DFT results

amorphous SiO2 with 4.1 OH/nm², reaction O-[C5H13O2Si]* + RuCp2 → O-Ru(C5H5)* + [C5H13O2Si]C5H5 (RuCp2 = bis(cyclopentadienyl)ruthenium) at a full inhibitor layer of trimethoxy(propyl)silane (bound by Si(nPr)(OMe)3 + H* → SiC5H13O2* + CH4O; 2.8 per nm²), 1.45 nm² cell, gas at 10 Pa by transition-state theory on r²SCAN+rVV10 (remark: not checked against measurements; from a constrained structure, not a true saddle; one patch of a glass that a learned potential made; the slab has a lower form; with estimated vibrations) → Arrhenius activation energy of the reaction from the adsorbed state (250 °C) 5.24 eV, log10 of the prefactor of the reaction from the adsorbed state in s⁻¹ (250 °C) 11.6, log10 of the rate constant of the reaction from the adsorbed state in s⁻¹ (250 °C) -39.0, log10 of the reaction probability per collision (250 °C) -51.4
C40 HfSn2, r2SCAN structure by PBEsol → product ρλ of resistivity and mean free path (constant mean free path, along a) 15.1 ×10⁻¹⁶ Ω m², product ρλ of resistivity and mean free path (constant mean free path, along c) 18.7 ×10⁻¹⁶ Ω m², product ρλ of resistivity and mean free path (constant mean free path, from the conductivity's mean over directions) 16.1 ×10⁻¹⁶ Ω m²
Ta(NMe2)5 adsorbed on hydroxylated monoclinic HfO2(-111), with 2.3 terminal OH, 2.3 bridging OH and 2.3 H2O per nm², coverage 0.76 per nm², intact by RPBE-D3//r²SCAN+rVV10 (remark: not checked against measurements) → adsorption energy (negative if bound) -0.93 eV
aqueous-phase scission of the germanium–oxygen bond in GeF3-OGe(OH)3 (a molecular model for GeO2) by H3PO4, 3 further explicit waters, etchant at 1 mol/L, associative path by ωB97M-V/SMD//B3LYP-D4 (remark: this method missed its lab check) → Gibbs energy barrier at 25 °C (largest rise from the reactants or any minimum reached first) 48.5 kJ/mol, log10 of the Eyring rate per bond in s⁻¹ (25 °C, 1 mol/L of etchant) 4.3
loss of one H atom from adsorbed CH2N to the surface, forming HCN* and H*, on Al-terminated RuAl(100) by rev-vdW-DF2 → C-H distance in the transition state (breaking bond) 1.55 Å, magnitude of the transition state's imaginary frequency (rigid slab) 1349 cm-1, net Bader charge on the adsorbate in the transition state -2.52 e, zero-point correction to the forward barrier -0.20 eV
amorphous indium gallium oxide with an atomic In:Ga ratio of 1:2, Ga atom (bonded to 4 O and 1 H; to 5 O without the defect; 1.91 Å from the defect) at an O vacancy holding two H (charge 0; as two H on metals; the missing O was bonded to 4 Ga; nearest metals Ga at 1.6 Å, Ga at 2.1 Å, Ga at 2.3 Å, Ga at 2.3 Å and Ga at 3.2 Å) by r2SCAN (remark: such values missed their lab check; a learned potential made the glass) → quadrupole coupling C_Q of ⁷¹Ga 15.4 MHz, field-gradient asymmetry η 0.33
wurtzite AlN with 8.33% of the anions replaced by As, stress-free, Al48N44As4 cell by r2SCAN → longitudinal sound speed along c at open circuit 10.56 km/s
wurtzite AlN with Mg on 8.33% of the cation sites and Ti on 8.33% of the cation sites, stress-free, one quasi-random Al40Mg4Ti4N48 cell, uniform polarization reversal through the layered hexagonal structure by r2SCAN (remark: the same calculation in r2SCAN+rVV10 missed its lab check; real films switch at far lower fields) → intrinsic coercive field from the path's steepest slope (forward) 22.8 MV/cm, intrinsic coercive field from the path's steepest slope (backward) 21.6 MV/cm
amorphous In-Zn oxide (In:Zn = 1:5), Zn atom (bonded to 4 O; 3.44 Å from the defect) at an O vacancy holding one H (charge +1; as H on metal; the missing O was bonded to 4 Zn; nearest metals Zn at 2.0 Å, Zn at 2.1 Å, Zn at 2.2 Å, Zn at 2.6 Å and Zn at 3.6 Å) by r2SCAN (remark: not checked against measurements; a learned potential made the glass; includes a lasting rearrangement of the glass; without the cell's charged background, about 0.2 eV higher per unit of positive charge; with the core hole its sign may differ) → initial-state Zn 1s binding-energy shift (relative to its element's mean in the defect-free film) 0.32 eV, initial-state Zn 1s binding-energy shift (relative to the same atom without the defect) 0.36 eV
W (Im-3m), substitutional Os solute on the W site at a coherent (112) twin boundary by r2SCAN → Bader charge of Os (on the site nearest the fault plane) -1.10 e, distance from Os to its nearest atom (on the site nearest the fault plane) 2.734 Å, Bader charge of Os (far from the fault) -1.15 e, distance from Os to its nearest atom (far from the fault) 2.751 Å, relaxation volume (far from the fault) -1.7 Å³
anation of [AuBr2(H2O)2]⁺ by Br⁻ to yield [AuBr3(H2O)] and H2O in aqueous medium by DLPNO-CCSD(T)/CBS//B3LYP-D4 plus ωB97M-V/SMD solvation with no outer waters (remark: the same calculation in ωB97M-V/SMD missed its lab check; the method's mean absolute error on like measurements is 9.5 log units) → log10 of the binding constant at 25 °C 20.8
Ag (Fm-3m), (650) facet, unreconstructed, vicinal to (110) by PBEsol (remark: not checked against measurements) → surface energy 1.20 J/m2; vs lab value: Ag (Fm-3m): mean surface energy 1.14 J/m² (crystal-vapour)